{"compound": "Fe₄MnRuPt₄Ni₂", "space_group": "P4mm, tetragonal", "method": "HSE12s", "N(E) within ~0.4 eV of E_F [states/eV per atom]": 0.348, "spin polarization P close to the Fermi level [%]": -36.21, "largest atomic spin magnetic moment [Bohr magnetons]": 4.199}
{"compound": "MnRu2Li", "space_group": "R-3m", "system": "at 9 GPa", "method": "r2SCAN meta-GGA", "N(E) within ~0.4 eV of E_F [states/eV per atom]": 0.900, "largest atomic spin magnetic moment [Bohr magnetons]": 2.172}
{"compound": "Hf₄GaO₈", "space_group": "F4̄3m, cubic", "method": "DFT (PBEsol)", "N(E) within ~0.4 eV of E_F [states/eV per atom]": 0.227}
{"compound": "CoPt₆Fe₅", "space_group": "Cmmm, orthorhombic", "method": "r2SCAN meta-GGA", "N(E) within ~0.4 eV of E_F [states/eV per atom]": 0.540, "spin polarization P close to the Fermi level [%]": -46.64, "largest atomic spin magnetic moment [Bohr magnetons]": 3.285}
{"compound": "SiSeS", "space_group": "P4/mbm, tetragonal", "method": "DFT-LDA", "N(E) within ~0.4 eV of E_F [states/eV per atom]": 0.200}
{"compound": "ZrCo₆Pb₄Si₂", "space_group": "P6̄m2, hexagonal", "method": "DFT-LDA", "N(E) within ~0.4 eV of E_F [states/eV per atom]": 0.969}
{"compound": "TaSn₃SSe₇", "space_group": "P3m1, trigonal", "method": "r2SCAN+D3(BJ)+SOC", "N(E) within ~0.4 eV of E_F [states/eV per atom]": 0.207}
{"compound": "TaV₃Cu₂", "space_group": "P1̄, triclinic", "method": "OFR2", "N(E) within ~0.4 eV of E_F [states/eV per atom]": 0.897}